{"formula": "molybdenum disilicide", "case": "step running along the [11̄1] direction on the (110) facet, C11b structure, unreconstructed, one layer high, from the vicinal (2 1 -1) surface with terraces 5.9 Å wide, lowest-energy edge termination in PBEsol at midway chemical potentials, whose least coordinated atom is Si with 5 neighbours, stoichiometric", "xc": "DFT-PBEsol", "reduction in step energy per period due to relaxation [meV]": 110, "excess broken bonds over the flat terrace per repeat unit of the step edge (bond length ≤ 3.13 Å)": 4, "period along the step edge [Å]": 4.52, "ledge height [Å]": 2.26}